First-principles data

We ran r2SCAN on Pt<sub>3</sub>Cd (Cmmm, orthorhombic) and found that its volume is 16.0 Å³ per atom.
When MgRu6P4 (P-6m2) is calculated with r²SCAN+rVV10, the plasmonic quality −ε1/ε2 at 633 nm is 0.00 and the reflectance at 633 nm is 53 %.
When orthorhombic PtSi (Pnma, orthorhombic) is calculated with LDA, the depth of absorption at 30.4 nm by TDDFT is 15.1 nm, the depth of absorption at 58.4 nm by TDDFT is 8.8 nm, the reflectance at 30.4 nm by TDDFT is 1.19 % and the reflectance at 58.4 nm by TDDFT is 17.9 %.
We ran PBEsol on AcCuBi<sub>2</sub> (P4/nmm, tetragonal) and found that its formation energy is -0.54 eV per atom.